{"compound": "Fe₂VY", "space_group": "P4/mmm", "method": "r2SCAN+SOC", "MCA constant [MJ/m³]": 0.42, "magnetocrystalline anisotropy (MCA) [meV per magnetic atom]": 0.057, "anisotropy field B_a [T]": 2.2, "hardness parameter κ": 1.52, "theoretical maximum energy product [kJ/m³]": 45}